Computed values

With r²SCAN, we obtain for amorphous Si0.81Al0.19O0.762N0.762 (remark: a learned potential made the glass) an εs of 6.807.
With r²SCAN, we obtain for amorphous As36Se31S33 (at.%) (remark: a learned potential made the glass) an εs of 10.054.
With r²SCAN, we obtain for amorphous Si0.71Sr0.29O0.541N0.779 (remark: a learned potential made the glass) an εs of 9.784.
With r²SCAN, we obtain for amorphous (HfO2)0.65(SiO2)0.19(BaO)0.16 (remark: a learned potential made the glass) an εs of 13.831.
With r²SCAN, we obtain for amorphous In16P12Te72 (remark: a learned potential made the glass) an εs of 30.987.
Calculations on amorphous tantalum hafnium lanthanum oxide (Ta0.75Hf0.19La0.06O2.345) with r²SCAN (remark: a learned potential made the glass) yield an εs of 18.649.
With r²SCAN, we obtain for amorphous (HfO2)0.877(Sc2O3)0.07(MgO)0.053 (remark: a learned potential made the glass) an εs of 18.912.
Calculations on amorphous (SiO2)0.686(Al2O3)0.142(SrO)0.13(B2O3)0.041 with r²SCAN (remark: a learned potential made the glass) yield an εs of 5.988.
Calculations on amorphous Al0.6Hf0.4O1.035N0.443 with r²SCAN (remark: a learned potential made the glass) yield an εs of 13.744.
With r2SCAN+rVV10, we obtain for amorphous Sb10Se90 (remark: a learned potential made the glass) an ε(0) of 12.7.
Calculations on amorphous Si44H33N23 (ρ = 2.154 g/cm³) with r²SCAN (remark: a learned potential made the glass) yield an εs of 9.049.
Calculations on amorphous B38C31N20H11 (ρ = 3.148 g/cm³) with r²SCAN (remark: a learned potential made the glass) yield an εs of 9.298.